1. Ba2TaMoO6 (barium tantalum molybdenum oxide) in #225: DFT-r2SCAN shear modulus of elasticity 101 GPa, Young's modulus 253 GPa
2. CsTlLa2Th2Ti2O12 in #51: DFT-r2SCAN bulk elastic modulus 61 GPa
3. GdAs23Te12Se24 in #8: r2SCAN+rVV10 V/N 26.4 A^3/atom
4. NaBaB3O6 in #20: DFT-HSE06 calculated E_g 6.37 eV
5. NiAu31Tl15PbSb4P28 in Pm, (001) surface, slab: large: DFT-r2SCAN (remark: relaxed again to a volume 8% larger than its try's) adsorption energy E_ads of H at the r2SCAN level -0.03 eV, ΔE_CO* (r2SCAN) -1.48 eV, atomic hydrogen adsorption energy minus CO adsorption energy from the r²SCAN meta-GGA 1.46 eV
6. MgBeSi2P4 in I-4, (110) surface: DFT-r2SCAN specific surface energy 0.96 J/m^2
7. Ru2TiSb (ruthenium titanium antimonide) in #139, (114) face: DFT-r2SCAN WF 4.14 eV
8. GeWO4 in Cmmm: DFT-HSE06 calculated E_g (direct) 1.56 eV, density ρ 8.68 g/cm³, decomposition energy (negative if stable) 120 meV per atom